Calculated properties

PBEsol predicts that orthorhombic Fe4MnPd4Pt3 (space group Pmmm, #47) (+1.5% shear strain between [100] and [010]) (remark: not the ground state) has a magnetic moment of 1.51 μ_B/atom. PBEsol gives orthorhombic CoFeNi6 (space group Cmcm, #63) a magnetic moment of 1.04 μ_B/atom. HSE06 predicts that orthorhombic IrLaSe2Sm5 (space group Amm2, #38) (on the lattice of LaLu5IrSe2) has a magnetic moment of 3.74 μ_B/atom. HSE06 predicts that CsMnOSe (space group P4/nmm) (on the lattice of TlMnOSe) has a magnetic moment of 1.00 μ_B/atom. HSE06 predicts that MnNb2O6 (space group P42/mnm) has a magnetic moment of 0.56 μ_B/atom. PBEsol predicts that CaRhFeGe2 (space group I-4m2) has a magnetic moment of 0.11 μ_B/atom. PBEsol predicts that MnHfF6 (space group Fm-3m) (spins tetrahedral) has a magnetic moment of 0.00 μ_B/atom. PBEsol+SOC gives hexagonal CoLa (space group P63/mmc, #194) (+1% biaxial strain in the (0001) plane) (remark: doubtful) a magnetic moment of 0.26 μ_B/atom. WC gives tetragonal Fe4Hf3Ta (space group P4/mmm, #123) a magnetic moment of 0.13 μ_B/atom. LDA predicts that orthorhombic B4Co3Fe (space group Pmm2, #25) has a magnetic moment of 0.04 μ_B/atom. PBEsol gives monoclinic O8Sr2V3 (space group C2/m, #12) a magnetic moment of 0.23 μ_B/atom. PBEsol gives cubic CrRh3 (space group Pm-3m, #221) a magnetic moment of 0.28 μ_B/atom.